Task: estimate the PBEsol on HSE06 geometries result for Re on Ti's site in rutile TiO2 [P42/mnm] (charge 0, spin 3/2, about D2h symmetry, nucleus: Ti with 6 O at 1.93 to 1.99 Å, 3.57 Å from the atom with the most spin, mean of 4 alike) (remark: hardly checked against measurements for such a metal; much of the isotropic part may be the PAW potential's error; the orbital term is left out, and may be large).
Answer: isotropic part of the ⁴⁷Ti hyperfine tensor -0.93 MHz